Simulation summary

We ran r2SCAN+rVV10 on a (10-17)-oriented surface of ordered Sr0.5Ca0.5Te (No. 166) (outermost layer a half layer of Sr, subsurface Te, from the bulk band edges) and found that its electron affinity is 2.36 eV.
When Ga_i in Ga3O3(PO4) (No. 160) (in the growth that favours it most) is calculated with r2SCAN with HSE06 band edges (remark: further charges may be stable), the energy of formation for net charge +3 with the electron chemical potential at the VBM is -6.56 eV, the energy of formation for net charge +2 with the electron chemical potential at the VBM is -2.30 eV and the energy of formation for net charge +1 with the electron chemical potential at the VBM is 0.94 eV.
When a (1 1 2)-oriented surface of niobium silicide Nb5Si3 (No. 140) (outermost layer Si, subsurface 2 Nb) is calculated with r2SCAN meta-GGA, the electron work function is 4.29 eV.
We ran r2SCAN meta-GGA on neutral V_S in Ag3AsS4 (No. 121) (S-rich) and found that its unrelaxed E_form is 1.44 eV and its change in total magnetization is 0.0 Bohr magnetons.
We ran r2SCAN with HSE06 band edges on S_i in bismuth copper sulfide BiCu3S3 (No. 19) (in the growth that favours it most) (remark: further charges may be stable) and found that its midgap formation energy is 1.66 eV.
We ran HSE06 hybrid DFT on B on Si's site next to Be on Si's site in 4H-SiC (P63mc) and found that its ε(0/−1) − E_v is 0.22 eV, its E_c − ε(0/−1) is 2.92 eV, its ε(−1/−2) − E_v is 1.20 eV, its E_c − ε(−1/−2) is 1.94 eV, its ε(−2/−3) − E_v is 2.02 eV and its E_c − ε(−2/−3) is 1.12 eV.
When a (1 0 0)-oriented surface of sodium neodymium oxide NaNdO2 (No. 141) (outermost layer NaNdO2, subsurface NaNdO2, from the bulk band edges) is calculated with HSE06 hybrid DFT (remark: 4f levels left out), the IP is 5.17 eV.
When the (001) surface of YNiSn (Pnma) (ending in Y over NiSn) is calculated with r2SCAN meta-GGA, the surface energy is 1.55 J/m^2.
When a (1 1 0)-oriented surface of antifluorite Rb2O (outermost layer Rb2O, subsurface Rb2O) is calculated with r2SCAN+rVV10, the surface LUMO depth below the bulk conduction band minimum is 0.57 eV and the isotropic surface stress f (tensile positive) is 0.5 N/m.
When Mg on Ga's site in AgZnGaS3 (Cm) (in the growth that favours it most) is calculated with r2SCAN with HSE06 band edges (remark: further charges may be stable), the midgap formation energy is -0.02 eV.
When Al_Mg in Mg2ZnSe2S (No. 36) is calculated with DD-RSH-CAM (remark: further charges may be stable), the ε(+1/−1) − E_v is 4.15 eV and the E_c − ε(+1/−1) is 0.24 eV.
We ran r2SCAN meta-GGA on a (1 0 -3)-oriented surface of yttrium tantalum nitride YTa3N6 (No. 11) (outermost layer N, subsurface N and N) and found that its surface energy is 1.13 J/m^2.
We ran PBE0 on the (B_Si–O_i) defect complex in β-Si3N4 (remark: B_Si–O_i can rearrange into a lower defect) and found that its pair binding energy (energy released on pairing) for (B_Si-O_i)^-1 from B_Si^-1 + O_i^0 is 0.67 eV.
We ran r2SCAN+U+rVV10 on a (10-10)-oriented surface of cobalt bromide CoBr2 (No. 164) (outermost layer Br, subsurface Co) and found that its m_loc of the uppermost Co sites is 2.64 Bohr magnetons.
We ran r2SCAN with HSE06 band edges on F_Se in ordered ZnSe0.75S0.25 (No. 160) (site 3a at 0 0 0.81, in the growth that favours it most) and found that its energy of formation for net charge +1 with the electron chemical potential at the VBM is -0.14 eV and its energy of formation for net charge -1 with the electron chemical potential at the VBM is 3.67 eV.
We ran HSE06 hybrid DFT on a (01-12)-oriented surface of hafnium ruthenium antimonide Hf2Ru3Sb2 (No. 160) (outermost layer a half layer of Ru, subsurface 2 Hf, from the bulk band edges) and found that its IP is 3.58 eV.
We ran HSE06 hybrid DFT on a disordered solid solution of CuGa0.875B0.125S2 (No. 122) and found that its calculated E_g is 2.33 eV.
We ran r2SCAN meta-GGA on a (10-11)-oriented surface of yttrium ruthenium oxide Y6RuO12 (No. 148) (outermost layer O, subsurface YO) and found that its surface energy is 1.39 J/m^2.
When a (1 0 1)-oriented surface of NbP2S8 (No. 118) (outermost layer S (out of PS), subsurface P, from the bulk band edges) is calculated with HSE06 hybrid DFT, the electron affinity is 3.73 eV.
We ran r2SCAN meta-GGA on a (1 1 2)-oriented surface of infinite-layer CaCuO2 (outermost layer a half layer of O, subsurface CaCu) and found that its vertical relaxation of surface oxygen (negative towards the centre of the slab) is -0.28 Å.
When V_Ba in Ba2NH (No. 166) is calculated with r2SCAN with HSE06 band edges, the spectral width of the emission at T = 300 K (e⁻ capture, initial q = +4) is 0.48 eV.
We ran r2SCAN with HSE06 band edges on Li on Ca's site in Ba3Ca2Si2N6 (C2/c) (in the growth that favours it most) (remark: further charges may be stable) and found that its energy of formation for net charge +1 with the electron chemical potential at the VBM is 2.48 eV, its energy of formation for net charge 0 with the electron chemical potential at the VBM is 1.79 eV and its energy of formation for net charge -1 with the electron chemical potential at the VBM is 2.20 eV.
We ran r2SCAN with HSE06 band edges on N_O in BaAs2O6 (No. 15) (site 8f at 0.18 0.38 0.04) and found that its spectral width of the emission at T = 300 K (e⁻ capture, initial q = 0) is 0.73 eV.
We ran HSE06 hybrid DFT on a disordered solid solution of (Ta0.125Nb0.875)2O5 (No. 15) and found that its calculated E_g is 4.14 eV.
We ran HSE06 hybrid DFT on the (0001) surface of Ca4MgTe5 (R-3m) (ending in half a plane of Mg over Te, from the bulk band edges) and found that its IP is 4.96 eV.
We ran r2SCAN meta-GGA on the (111) surface of Ni3PtSi2 (P4mm) (ending in Si over Pt) and found that its electron work function is 5.09 eV.
We ran HSE06 hybrid DFT on the (011) surface of BaMg2Se3 (Immm) (ending in half a plane of Ba over Se, from the bulk band edges) and found that its electron affinity is 1.92 eV.
When La_Mo in 2H-MoS2 (in the growth that favours it most) is calculated with r2SCAN+rVV10 with HSE06 band edges (remark: further charges may be stable), the energy of formation for net charge 0 with the electron chemical potential at the VBM is 5.93 eV, the energy of formation for net charge -1 with the electron chemical potential at the VBM is 6.33 eV and the energy of formation for net charge -2 with the electron chemical potential at the VBM is 7.03 eV.
When Ta_Hf in hafnium oxide HfO2 (No. 29) is calculated with r2SCAN meta-GGA (remark: some electrons of Ta_Hf(-3) may be the host's own), the metastable ε(−2/−3) − E_v is 4.45 eV.
When Nb_Th in K2ThSeS2 (No. 12) is calculated with HSE06 hybrid DFT, the ε(−1/−2) − E_v is 3.39 eV and the E_c − ε(−1/−2) is 0.28 eV.
When the (F_i–H_i) defect complex in cubic In2O3 is calculated with HSE06 hybrid DFT, the net spin magnetic moment m_s at defect charge +1 is 1 Bohr magnetons and the net spin magnetic moment m_s at defect charge 0 is 0 Bohr magnetons.
When Si_Ga in wolframite-type GaTaO4 is calculated with r2SCAN with HSE06 band edges, the full width at half maximum of the emission band at 300 K for hole capture at charge 0 is 0.69 eV.